Simulation summary

Q: What does r2SCAN+rVV10 give for La3Te2S [P-3m1, No. 164]?
A: The electron occupation of the 5d subshell per lanthanum atom is 2.2, the electron occupation of the 4f subshell per lanthanum atom is 0.2, the occupied La 4f band centre relative to EF is -2.09 eV, the electron occupation of the 5s subshell per tellurium atom is 1.6, the occupied Te 5s band centre relative to EF is -12.18 eV and the electron occupation of the 5p subshell per tellurium atom is 4.4.

Task: estimate the r²SCAN result for ScRb5O4 [Pmmn, No. 59].
Answer: electron occupation of the 4p subshell per rubidium atom 6.0, mean energy of the filled rubidium 4p states measured from the valence band edge -10.69 eV, electron occupation of the 3d subshell per scandium atom 1.4, mean energy of the filled scandium 3d states measured from the valence band edge -1.01 eV, electron occupation of the 2p subshell per oxygen atom 5.3 and mean energy of the filled oxygen 2p states measured from the valence band edge -0.75 eV

Task: estimate the r²SCAN result for ZnPtBa2 [Amm2, No. 38].
Answer: electron occupation of the 5p subshell per barium atom 6.0, occupied Ba 5p band centre relative to EF -14.24 eV, electron occupation of the 5d subshell per platinum atom 9.5, occupied Pt 5d band centre relative to EF -2.87 eV, electron occupation of the 3d subshell per zinc atom 10 and occupied Zn 3d band centre relative to EF -7.39 eV

Task: estimate the r²SCAN result for Sc4FePd [C2/c].
Answer: electron occupation of the 3d subshell per scandium atom 1.8, occupied Sc 3d band centre relative to EF -1.51 eV, electron occupation of the 3d subshell per iron atom 7.0, occupied Fe 3d band centre relative to EF -1.89 eV, electron occupation of the 4d subshell per palladium atom 9.3 and occupied Pd 4d band centre relative to EF -3.67 eV

Task: estimate the r²SCAN result for K8(H6TeO6)(P8O24)·2H2O [P-1, No. 2].
Answer: electron occupation of the 3p subshell per potassium atom 6.0, mean energy of the filled potassium 3p states measured from the valence band edge -10.51 eV, electron occupation of the 1s subshell per hydrogen atom 0.3, mean energy of the filled hydrogen 1s states measured from the valence band edge -6.10 eV, electron occupation of the 3p subshell per phosphorus atom 1.2 and mean energy of the filled phosphorus 3p states measured from the valence band edge -5.20 eV

Q: What does r²SCAN give for Ca4NH5 [Immm, No. 71]?
A: The electron occupation of the 2p subshell per nitrogen atom is 4.9, the mean energy of the filled nitrogen 2p states measured from the valence band edge is -0.30 eV, the electron occupation of the 1s subshell per hydrogen atom is 1.6 and the mean energy of the filled hydrogen 1s states measured from the valence band edge is -2.41 eV.

Q: What does r2SCAN+rVV10 give for Co2Se2ICl [Pmm2, No. 25]?
A: The electron occupation of the 3p subshell per chlorine atom is 5.5 and the occupied Cl 3p band centre relative to EF is -3.69 eV.

Q: What does r²SCAN give for MnRh6Ga5 [Cmmm]?
A: The electron occupation of the 3d subshell per manganese atom is 5.5, the occupied Mn 3d band centre relative to EF is -3.14 eV, the electron occupation of the 4d subshell per rhodium atom is 8.4, the occupied Rh 4d band centre relative to EF is -3.09 eV, the electron occupation of the 4s subshell per gallium atom is 1.0 and the occupied Ga 4s band centre relative to EF is -8.08 eV.

Q: What does r2SCAN+rVV10 give for TaSbF10 [P-1, No. 2]?
A: The electron occupation of the 2p subshell per fluorine atom is 5.5 and the mean energy of the filled fluorine 2p states measured from the valence band edge is -1.61 eV.

Q: What does r2SCAN+rVV10 give for Y2Te3 [C2/c]?
A: The electron occupation of the 4d subshell per yttrium atom is 1.9, the electron occupation of the 5s subshell per tellurium atom is 1.7, the mean energy of the filled tellurium 5s states measured from the valence band edge is -10.49 eV, the electron occupation of the 5p subshell per tellurium atom is 4.6 and the mean energy of the filled tellurium 5p states measured from the valence band edge is -2.05 eV.

Q: What does r²SCAN give for La3MnIn3Ge2 [P-62m]?
A: The electron occupation of the 5s subshell per indium atom is 1.1, the occupied In 5s band centre relative to EF is -5.78 eV, the electron occupation of the 5p subshell per indium atom is 2.1, the occupied In 5p band centre relative to EF is -2.73 eV, the electron occupation of the 4s subshell per germanium atom is 1.3 and the occupied Ge 4s band centre relative to EF is -8.40 eV.

Task: estimate the r²SCAN result for ScY5S6 [C2/m, No. 12].
Answer: electron occupation of the 4d subshell per yttrium atom 2.2, electron occupation of the 3d subshell per scandium atom 1.9, occupied Sc 3d band centre relative to EF -3.27 eV, electron occupation of the 3p subshell per sulfur atom 4.7 and occupied S 3p band centre relative to EF -5.60 eV

Q: What does r²SCAN give for GaCr3Nb2 [R-3m, No. 166]?
A: The electron occupation of the 4d subshell per niobium atom is 4.2, the occupied Nb 4d band centre relative to EF is -2.00 eV, the electron occupation of the 3d subshell per chromium atom is 5.2, the occupied Cr 3d band centre relative to EF is -1.83 eV, the electron occupation of the 4s subshell per gallium atom is 1.0 and the occupied Ga 4s band centre relative to EF is -7.66 eV.

Q: What does r²SCAN give for Pb4TlSb3O13 [R3m, No. 160]?
A: The electron occupation of the 6s subshell per thallium atom is 0.8, the mean energy of the filled thallium 6s states measured from the valence band edge is -5.50 eV, the electron occupation of the 6p subshell per thallium atom is 0.7, the mean energy of the filled thallium 6p states measured from the valence band edge is -3.40 eV, the electron occupation of the 6s subshell per lead atom is 1.8 and the mean energy of the filled lead 6s states measured from the valence band edge is -5.44 eV.

Q: What does r²SCAN give for CuYSrSe3 [Pnma, No. 62]?
A: The electron occupation of the 4d subshell per yttrium atom is 1.9, the electron occupation of the 3d subshell per copper atom is 9.8, the mean energy of the filled copper 3d states measured from the valence band edge is -1.86 eV, the electron occupation of the 4p subshell per selenium atom is 5.0 and the mean energy of the filled selenium 4p states measured from the valence band edge is -2.79 eV.

Task: estimate the r²SCAN result for Ni2Rh4GaAl [P4/mmm].
Answer: electron occupation of the 4p subshell per gallium atom 2.3, occupied Ga 4p band centre relative to EF -4.15 eV, electron occupation of the 3p subshell per aluminum atom 2.2 and occupied Al 3p band centre relative to EF -4.09 eV